Computed values

Zr3GeO8 [Pmmm], +2% uniaxial strain along [010] | r²SCAN | electron band mass 0.38 m₀